BaGeO2S (P4/mmm) was studied in MACE-MPA-0 (machine-learned potential), where its C44 equals 44.37 GPa and its polycrystalline Poisson's ratio ν (Hill average) equals 0.264.
Pb5Sn2S5Se2 (R3m) was studied in PET-OMAD-S (machine-learned potential), where its C44 equals 44.92 GPa.